Computed values

Compound, Case, Functional, Remark, Result
lithium in place of an tantalum atom in amorphous Ta₅₀N₃₂O₁₈, site-averaged, RPBE on r2SCAN geometries, not checked against measurements; a learned potential made the glass; sites were chosen for an easy hop of the host's atom, "E_b(solute–V_Ta), neighbouring pair, positive for attraction -0.26 eV; vacancy-mechanism activation energy referenced to Ta self-diffusion, ΔE_m − E_b with E_b positive for attraction -0.93 eV"
germanium in place of an tantalum atom in amorphous Ta₇₅Si₂₅, site-averaged, RPBE on r2SCAN geometries, not checked against measurements; a learned potential made the glass; only 2 sites gave a value; sites were chosen for an easy hop of the host's atom, "E_b(solute–V_Ta), neighbouring pair, positive for attraction -0.08 eV; barrier to jump into a neighbouring Ta vacancy 0.51 eV; vacancy-mechanism activation energy referenced to Ta self-diffusion, ΔE_m − E_b with E_b positive for attraction 0.16 eV"
rhodium in place of an tantalum atom in amorphous Ta₃₉Al₁₄N₄₇, site-averaged, r²SCAN, not checked against measurements; a learned potential made the glass; only 1 site gave a value; sites were chosen for an easy hop of the host's atom, "E_b(solute–V_Ta), neighbouring pair, positive for attraction -0.42 eV; vacancy-mechanism activation energy referenced to Ta self-diffusion, ΔE_m − E_b with E_b positive for attraction 0.17 eV"
Ga on Ta's site in amorphous Ta4N, mean over sites, r²SCAN, not checked against measurements; a learned potential made the glass; sites were chosen for an easy hop of the host's atom, "E_b(solute–V_Ta), neighbouring pair, positive for attraction 0.04 eV; barrier to jump into a neighbouring Ta vacancy 0.46 eV; vacancy-mechanism activation energy referenced to Ta self-diffusion, ΔE_m − E_b with E_b positive for attraction -0.38 eV"